Calculated properties

Calculations on Sc4MnS7 in Cm, No. 8 with r2SCAN meta-GGA yield a bulk modulus of 86 GPa. With r2SCAN meta-GGA, we obtain for InLuEr in P63/mmc, No. 194 a bulk modulus of 62 GPa. With r2SCAN meta-GGA, we obtain for Hf2TlC in P63/mmc a bulk modulus of 138 GPa. Calculations on ordered ZnSiSb0.5As1.5 in C2, No. 5 with r²SCAN+rVV10 yield a bulk modulus of 73 GPa. Calculations on CrNiRbF6 in Imma, No. 74 with r²SCAN+U yield a bulk modulus of 57 GPa. Calculations on Fe5Rh4Ge in C2/m with r2SCAN meta-GGA yield a bulk modulus of 202 GPa. Calculations on MoBiO4 in P-1, No. 2 with r2SCAN meta-GGA yield a bulk modulus of 78 GPa. Calculations on TlIn5S6 in P21/m with r²SCAN+rVV10 yield a bulk modulus of 41 GPa. Calculations on RhY3 in Pnma, No. 62 (spin polarization neglected) with r2SCAN meta-GGA yield a bulk modulus of 56 GPa. Calculations on NiMgF6 in Fm-3m, No. 225 with r2SCAN meta-GGA yield a bulk modulus of 85 GPa. With r2SCAN meta-GGA, we obtain for BaSr2Ti2O7 in I4/mmm a bulk modulus of 150 GPa. Calculations on Sc5Sb4S in I4/mmm with r2SCAN meta-GGA yield a bulk modulus of 73 GPa.